Compound & System & Theory & Remark & b(⁹¹Zr) (axial hf coupling, A∥ = a + 2b) [MHz] \\
\hline
monoclinic zirconia & point defect As(Zr), charge 0, spin 1/2, about C1 symmetry, nucleus: Zr with 7 O at 2.04 to 2.27 Å, 3.68 Å from the atom with the most spin & DD-PBE0 on HSE06 geometries & this charge is never the stable one; the isotropic part lacks core polarization & -1.74 \\